First-principles data

Formula, Space group, Case, Method, Remark, Density of electronic states g(E) within roughly 0.4 eV on either side of the Fermi level [states/eV per atom], Spin polarisation in the vicinity of the Fermi level [%], Total magnetization of the cell [Bohr magnetons], Maximum atom-resolved spin moment [Bohr magnetons]
WNi7, P-6m2, "manganese-for-nickel substitution (site 3 of 3), 1 in 21", DFT-HSE06, doubtful: the cell isn't fully relaxed, 0.364, -10.85, 14.67, 3.948